ScSCl [Pmmn, no. 59], atomically thin sheet, N = 2 layers by TPSS -> electron affinity 4.6 eV
MgLaNO(100) [Pca2$_1$, no. 29], 11.4 Å thick layer by AM05 -> electron affinity 1.7 eV
MgCdS$_2$, (010) surface slab, ~13 Å thick, outermost Mg replaced by Sn by DFT-PBEsol -> electron affinity 3.5 eV
BaSrPtO$_3$(100) [C2/m, no. 12], 6.5 Å thick layer by DFT-HSE06 -> electron affinity 1.0 eV
Cs$_2$Cd$_2$SPo$_2$(010) [C2/m, no. 12], 9.4 Å thick layer by DFT-r2SCAN -> electron affinity 2.9 eV
MgAc$_2$O$_4$(100) [I4/mmm, no. 139], 3.9 Å thick layer by DFT-r2SCAN -> electron affinity 1.2 eV
Al2AsBi [I-42d], (110) surface, 4.3 Å film by DFT-HSE06 -> electron affinity 3.4 eV
BiSO(100) [I4/mmm, no. 139], 3.9 Å thick layer by DFT (LDA) -> electron affinity 3.9 eV
scheelite CaWO$_4$(101), 9.5 Å thick layer by DFT-HSE06 -> electron affinity 1.3 eV
CaMg$_2$S$_3$(10$\bar{1}$0) [P$\bar{3}$m1, no. 164], 9.8 Å thick layer by revTPSS -> electron affinity 3.2 eV
Ga$_2$TeS [P6$_3$mc, no. 186], atomically thin sheet, 1 layer thick by rSCAN (remark: doubtful) -> electron affinity 3.8 eV
CsSrBiBr$_6$(11$\bar{2}$0) [P312, no. 149], 15.3 Å thick layer by DFT-PBEsol -> electron affinity 3.7 eV
Ba$_3$AlN$_3$(0001) [P6$_3$/m, no. 176], 11.1 Å thick layer by HISS -> electron affinity 1.7 eV
double perovskite Ba$_2$CdTeO$_6$(110), 11.8 Å thick layer by DFT-r2SCAN -> electron affinity 4.5 eV
KHS(100) [Cmcm, no. 63], 7.0 Å thick layer by WC -> electron affinity 1.3 eV
CsK2Cl3 [Immm], (010) surface, 6.6 Å film by HSE12 -> electron affinity 0.8 eV
Co2P2O7 [P21/c], (010) surface, 14.5 Å film by DFT-HSE06 (remark: not the ground state) -> electron affinity 3.3 eV
K$_2$HgGeSe$_4$(100) [I$\bar{4}$2m, no. 121], 7.9 Å thick layer by BLYP -> electron affinity 2.9 eV
In$_2$Ga$_2$N$_3$As(11$\bar{2}$0) [P3m1, no. 156], 5.3 Å thick layer by DFT-r2SCAN -> electron affinity 4.6 eV
MgCN2 [I-42d], (110) surface, 15.8 Å film by MS1 (remark: doubtful: the cells may differ in a second way, such as a distortion that only some of them made, so their differences needn't come from the stated change) -> electron affinity 1.9 eV
Cd$_5$S$_2$Se$_2$Te(010) [Cm, no. 8], 4.3 Å thick layer by HISS -> electron affinity 3.4 eV
CaMgBi(100) [I4/mmm, no. 139], 4.5 Å thick layer by HSEsol (remark: doubtful: this k-mesh is coarse for a metal) -> electron affinity 3.2 eV
ZnBi$_2$O$_4$(010) [C2/m, no. 12], 5.1 Å thick layer by HSE12s+SOC -> electron affinity 3.1 eV
Hg4ZnS5 [I-4m2], (100) surface, 6.1 Å film by DFT (LDA) -> electron affinity 4.5 eV